{"compound": "Zn substituting for Si at the (011) twin boundary in C54 TiSi2", "system": "one solute atom per 1.13 nm², with a the shortest axis and c the longest", "method": "r2SCAN", "remark": "not checked against measurements", "energy change on moving the solute from a substitutional site in bulk TiSi2 to the most stable segregation site [eV]": -0.19}